Compound & Symmetry & Method & Reflectance (450 nm) [%] & Reflectance (550 nm) [%] & Reflectance (633 nm) [%] & Reflectance (650 nm) [%] \\
\hline
LaMg$_4$Zn & No. 189 & r2SCAN & 63 & 68 & 68 & 69 \\
V$_4$Mo$_3$Ru & No. 47 & r2SCAN & 57 & 60 & 64 & 64 \\
Sc$_2$Pd$_3$Au$_4$ & No. 12 & r2SCAN & 49 & 48 & 48 & 48 \\
Ti2Pd9Sn & P4/mmm & r2SCAN & 61 & 66 & 66 & 66 \\
BaGaSn & No. 156 & r2SCAN & 42 & 37 & 49 & 49 \\
La$_6$AgSn & No. 139 & r2SCAN & 61 & 66 & 66 & 66 \\
PtV$_2$S$_6$ & No. 12 & r²SCAN+rVV10 & 40 & 37 & 38 & 38 \\
HfMnRh$_2$ & No. 123 & r2SCAN & 51 & 53 & 56 & 56 \\
ZrRhAu$_2$ & No. 129 & r2SCAN & 52 & 52 & 47 & 47 \\
Ca$_2$PdSn & No. 38 & r2SCAN & 55 & 52 & 58 & 59 \\
YNi2Al2 & P4/nmm & r2SCAN & 49 & 58 & 61 & 61 \\
Sc$_2$Pd$_3$Ge$_2$ & No. 12 & r2SCAN & 52 & 50 & 53 & 53 \\